Computed values

BaNiSb(0 0 1) [P2₁3, cubic] (10.2 Å thick) was studied in HSE (remark: doubtful: it includes the strain energy of another functional's geometry), where its surface energy σ equals 0.59 J m⁻².
Within GGA-PBEsol, BaCINO(0 0 1) [Pnma, orthorhombic] (17.7 Å thick) is found to have a surface energy σ of 0.32 J m⁻².
CrP₂(1 0 0) [C2/m, monoclinic] (17.6 Å thick) was studied in HSE03 (remark: doubtful: it includes the strain energy of another functional's geometry), where its surface energy σ equals 1.69 J m⁻².
LuPd₂Si(1 0 0) [Pnma, orthorhombic] (10.7 Å thick) was studied in HSE (remark: doubtful: it includes the strain energy of another functional's geometry), where its surface energy σ equals 1.78 J m⁻².